Within rev-vdW-DF2, the reaction Ru(cod)(CO)3* → Ru(cyclo[CCH2CH2CHCHCH2CH2CH])(CO)3* + H* on Ru(0001) precovered with 7.5 NH per nm² (1.59 nm² cell, cod: 1,5-cyclooctadiene) (remark: the layer has a lower arrangement that the search missed; the barrier may be too high, as the path starts above the reactants' lowest state; the saddle has no imaginary mode on a rigid slab) is found to have a C-H distance in the transition state (breaking bond) of 1.64 Å, a net Bader charge on the adsorbate in the transition state of -1.41 e and a zero-point correction to the forward barrier of -0.18 eV.
H_i in the interfacial region of HfO2 on Ge(001) (0.2 Å into the Ge from interface 1, the upper (001) face of Ge against HfO2, bonded to 1 O at charge +1, bonded to 1 O at charge -1, Fermi level at the VBM of Ge, against H2 molecules) was studied in HSE06 (remark: one site in one model; the H stays a proton, with its electrons on the stack's own atoms; not checked against measurements), where its formation energy (charge -1) equals 0.24 eV.
Within ωB97M-V/C-PCM//B3LYP-D4, Si-O bond rupture in the Si(CH2CH2CF3)(OH)2-OSiH3 model cluster by water in aqueous solution, representing a low-k film or a silane monolayer (neat H₂O, associative path, 3 added explicit H₂O) (remark: this method missed its lab check; the change with temperature is unreliable) is found to have a log10 of the Eyring rate per bond in s⁻¹ (80 °C, in pure water) of -5.0 and a log10 of the Eyring rate per bond in s⁻¹ (160 °C, in pure water) of -3.6.
Ir on Al's site in Ga3AlP4 (P-43m) (an ordered alloy) was studied in r2SCAN with HSE06 band edges (remark: a lower state may be missing), where its zero phonon line (electron capture at charge +1) equals 1.16 eV, its relaxation energy (electron capture at charge +1) equals 0.24 eV, its mean phonon energy (electron capture at charge +1) equals 27 meV, its lower bound on the Huang Rhys factor (electron capture at charge +1) equals 8.7, its classical barrier to nonradiative capture (electron capture at charge +1) equals 0.90 eV and its emission width at 300 K (electron capture at charge +1) equals 0.27 eV.
Within r2SCAN+rVV10, a (101) superlattice of rutile TiO2 and ZrO2 (1 and 3 cation planes in turn, stress-free, space group Pc) (remark: not checked against measurements) is found to have an effective coordination number of Zr of 6, a largest displacement of Zr from its ideal site of 0.10 Å and a largest displacement of O from its ideal site of 0.16 Å.
The recoil ejection of HfF2 from the surface of hydroxylated monoclinic HfO2(-111), with 2.3 terminal OH and 2.3 bridging OH per nm², then modified (OH replaced by F: 3.1 per nm²) (kick along the outward normal to the group HfF2 as a whole with ligands that it shared with its neighbours, which has 5 Hf-O and 1 F-Hf bonds to the surface and whose Hf lies 1.85 Å below the highest atom, 1.31 nm² cell at 0 K) was studied in r2SCAN molecular dynamics (remark: not checked against measurements), where its outward kinetic energy left to the HfF2O once it has escaped (estimated after a recoil of 22.31 eV) equals 3.15 eV and its outward kinetic energy left to the HfF2O once it has escaped (estimated after a recoil of 25.28 eV) equals 4.64 eV.
Within r2SCAN+rVV10, a free-standing (010) slab of polar orthorhombic (Pca21) ZrO2 with 6 cation layers (strontium substituted for zirconium in the outermost cation layer, 1 Sr and 1 oxygen vacancy per 54 Å² (2×1) cell, bare surfaces, polar axis along c) (remark: this method missed its lab check; includes a rearrangement of a face with the dopants in the middle) is found to have a segregation energy from the film's middle (negative if favorable) of -0.995 eV per Sr.
Sn at an Ru site in a-Ru80P20 (averaged over the different sites) was studied in PBEsol on r2SCAN geometries (remark: the same calculation in r2SCAN missed its lab check; a learned potential made the glass; some hops end in hardly any well; only 2 sites gave a value; sites were chosen for an easy hop of the host's atom), where its activation energy of the vacancy hop relative to Ru's own (barrier difference less binding) equals -0.70 eV.
Within DD-PBE0 on r2SCAN geometries, interstitially incorporated Co in amorphous La2Hf2O7 (q = +2, midgap Fermi level, mean over the most stable site in each supercell) (remark: not checked against measurements; a learned potential made the glass; the glass settled further in some cells) is found to have a solution energy (against a free Co atom) of -3.75 eV.
Within rev-vdW-DF2, the band of the Mo-C stretch of C bonded to Mo and O (one mode per cell) at the reacting site after the step Mo(CO)6 → Mo(CO)5* + CO on α-cristobalite SiO2(101) surface with 4.9 single silanol groups per nm² (1.6 nm² per periodic cell) (remark: the product may have lower forms) is found to have a mean length of the stretching bonds of 1.970 Å.
Within DD-PBE0 on HSE06 geometries, Sc at the Sn position in cassiterite (tin dioxide) (charge +1, spin 1, about C2v symmetry, nucleus: Sn with 6 O at 2.00 to 2.18 Å, 2.18 Å from the atom with the most spin, mean of 2 alike) is found to have a net spin on the atom (in its Voronoi cell) of -0.006 electrons.
Within r2SCAN with half a core hole, an O atom (of a hydroxyl; neighbours Ga at 1.89 Å (which has 4 O), Zn at 2.03 Å (4 O); H at 0.999 Å; 1.0 Å from the defect) at interstitial H (charge +1; as a hydroxyl; nearest metals Ga at 2.4 Å, Zn at 2.4 Å, Zn at 2.5 Å, Zn at 2.9 Å and Zn at 3.0 Å) in amorphous Ga-Zn oxide (Ga:Zn = 1:2) (remark: such values missed their lab check; a learned potential made the glass; includes a lasting rearrangement of the glass) is found to have a shift of the onset of the O K-edge absorption (relative to the same atom without the defect) of 1.28 eV and a shift of the centroid of the O K-edge absorption (relative to the same atom without the defect) of 1.58 eV.